We ran DFT (r2SCAN) on a Si dangling bond (backed by two Si and one Ge) with N in place of the Si near the interface of SiO2 on Si0.5Ge0.5(001) strained to Si (in the Si0.5Ge0.5, 0.8 Å away from interface 2) (remark: one site in one model; shallow levels aren't counted) and found that its equilibrium defect charge state across the full band gap of Si0.5Ge0.5 is 0.00 e.